Crystal & Case & Theory & Remark & ²H quadrupole coupling C_Q (eQV_zz/h) [MHz] & Asymmetry parameter of the nuclear quadrupole interaction \\
\hline
Ga-Zn-O in the amorphous phase (Ga:Zn at. ratio 2:1) & H atom (of a hydroxyl; nearest O at 0.989 and 1.62 Å; its O has Ga at 1.88 Å (which has 5 O), Zn at 1.90 Å (4 O)) at interstitial H (charge +1; as a hydroxyl; nearest metals Ga at 2.4 Å, Zn at 2.5 Å, Zn at 2.6 Å, Ga at 2.7 Å and Ga at 3.0 Å) & HSE06 on r2SCAN geometries & such values missed their lab check, which had only other elements; a learned potential made the glass; includes a lasting rearrangement of the glass & 0.210 & 0.08 \\